PBEsol gives Al3PAsSb (P3m1) a volume of 24.1 Å³ per atom.
r²SCAN+D3(BJ) predicts that NbO3 (P21/m) has a volume of 10.1 Å³ per atom.
r2SCAN gives Ti4CdSiC2 (P-6m2) a volume of 13.9 Å³ per atom.
PET-OMat-S (machine-learned potential) gives Rh4AuCd3 (P4/mmm) a bulk modulus of 144 GPa.
PET-OMAD-S (machine-learned potential) predicts that SrCu2S2 (P-3m1) has a formation energy of -0.98 eV per atom.
HISS gives N-niobium pentoxide (+2% biaxial strain parallel to (001), zero out-of-plane strain) a calculated band gap of 3.75 eV. In experiments on Nb2O5 (phase not stated), the band gap is 3.4 eV (n-type).
PBEsol predicts that Ti5C2N3 (Immm) has a volume of 9.5 Å³ per atom.
SOGGA gives BaPd2P2 (C2/m) (P = 3 GPa) a volume of 17.9 Å³ per atom.